{"compound": "hydroxylated m-HfO2(001) surface at a bridging OH coverage of 7.6 nm⁻²", "system": "gain peak (mostly the O-H stretch of weakly hydrogen-bonded OH bonded to two Hf; the lower in wavenumber of 2 such) in the infrared difference spectrum (after less before, reacting groups only, field normal to the surface, 20 cm-1 line width) of the step O-H* + (O)2HfCl2* → (O)3HfCl* + HCl (earlier: HfCl4 binds at O-H and loses Cl as HCl, then the grafted group loses Cl as HCl to another O-H; one surface proton had also moved), in-plane cell area of 1.1 nm²", "method": "r²SCAN+rVV10", "remark": "not checked against measurements; the product may have lower forms", "gain in integrated IR intensity per cell, taken as that of one line of matching height [km/mol]": 8.2}